H-terminated Si(001)-(2×1) except at the reaction site, reaction Ge2H6(g) → GeH3* + GeH3* (dissociative adsorption; GeH3 goes to the Ga atom and GeH3 to the Si atom) at the two atoms of one dimer (bare Si and bare Ga), 2.36 nm² supercell by transition-state theory on RPBE//r2SCAN+rVV10 (remark: r2SCAN+rVV10 missed its lab check on barriers) => log10 of the reaction rate per free site in s⁻¹ from the gas at 1 Torr and 400 °C -4.0, log10 of the reaction rate per free site in s⁻¹ from the gas at 1 Torr and 600 °C -2.5, log10 of the reaction rate per free site in s⁻¹ from the gas at 1 Torr and 800 °C -1.6, log10 of the reaction rate per free site in s⁻¹ from the gas at 1 Torr and 1000 °C -0.9
gas-phase ion-pair formation e⁻ + Ta(NtBu)(NMe2)3 → Ta(NtBu)(NMe2)2⁺ + NMe2⁻ + e⁻ by B2GP-PLYP-D3(BJ)//ωB97X-D3(BJ) (remark: not checked against measurements) => thermochemical onset at 0 K 9.33 eV